compound, case, method, remark, W share of the CB edge [%], CBM spin splitting (minority − majority) [eV]
"W-doped InGaZnO₄ (R3m, 6.25% of In sites, 7.7×10²⁰ cm⁻³)", "crystal with Ga and Zn in separate layers, periodic array of neutral dopants, at the undoped r2SCAN lattice, site symmetry 3m, no spin-orbit coupling", LAK on r2SCAN geometries, not checked against measurements; its carriers are neither clearly free nor bound, 6.1, 0.063